Calculated properties

## rhombohedral Ag₂Cr₃NbS₈ [R3̄m], 120° magnetically ordered state
DFT-LDA results
largest single-site spin moment (m_max): 2.401 Bohr magnetons
energy relative to the ferromagnetically initialized state: 27.27 meV per Cr atom

## orthorhombic Ta₃Au [Cmmm], 8 GPa
DFT-LDA results
density of states within about 0.2 eV of the Fermi energy: 0.687 states/eV per atom
mean Fermi speed: 4.475 10⁵ m/s

## RhNiAgIn3 [Amm2], +2% biaxial strain in the (001) plane, other dimensions held
r2SCAN meta-GGA results
remark: doubtful
strain energy Es: 10.98 meV per atom

## trigonal Ta₃CrAl₂C₂ [P3m1], biaxially strained by +1% in the (0001) plane
DFT-LDA results
density of states within about 0.2 eV of the Fermi energy: 0.414 states/eV per atom
strain energy Es: 3.034 meV per atom
mean in-plane normal stress in the tension-positive convention: 3.588 GPa

## tetragonal NiAl₄ [I4/m], (001) in-plane biaxial strain of +2.4%, no out-of-plane cell relaxation
r2SCAN meta-GGA results
density of states within about 0.2 eV of the Fermi energy: 0.416 states/eV per atom
strain energy Es: 12.93 meV per atom
mean in-plane normal stress in the tension-positive convention: 5.643 GPa

## trigonal In₂Al₆P₅As₃ [P3m1]
rSCAN results
remark: doubtful: it includes the strain energy of another functional's geometry
E_form: -0.60 eV/atom

## rhombohedral Ga₃In₄As₄Sb₃ [R3m], 2 GPa
r2SCAN meta-GGA results
a: 4.282 Å
unit-cell parameter c: 73.37 Å
volumetric mass density: 5.700 g/cm3
average nearest-neighbor distance: 2.541 Å
shortest center-to-vertex distance in the Sb coordination polyhedron: 2.624 Å
maximum distance from Sb to its first-shell neighbors: 2.804 Å

## monoclinic Sn₂Ge₇Si [Cm]
DFT (PBEsol) results
E_form: 0.04 eV/atom

## Bi2S2Se [R-3m]
HSE06+D3(BJ) results
calculated smallest direct gap: 1.363 eV

## tetragonal FePd₅Sb [P4/mmm], uniaxial strain ∥ [110]: -2.25%
r2SCAN meta-GGA results
density of states within about 0.4 eV of the Fermi energy: 0.388 states/eV per atom
largest single-site spin moment (m_max): 3.555 Bohr magnetons

## rhombohedral Cd₃HgSe₄ [R3m]
Stillinger-Weber (force field) results
average volume per atom: 27.8 A^3/atom

## hexagonal Cr₃GaC₂ [P6₃/mmc]
r2SCAN meta-GGA results
average volume per atom: 10.8 A^3/atom

## cubic LiHfRhPb [F4̄3m]
PET-OMat-S (machine-learned potential) results
average volume per atom: 17.4 A^3/atom

## InAl2C [P63/mmc]
AM05 results
density of states within about 0.2 eV of the Fermi energy: 0.133 states/eV per atom

## tetragonal neptunium diselenide [P4/nmm]
DFT (PBEsol) results
magnetic moment per atom: 1.27 μB per atom

## trigonal Zr₆C [P3̄1m]
DFT (PBEsol) results
remark: without LO-TO splitting
maximum zone-center phonon frequency (no LO-TO splitting): 557 cm^-1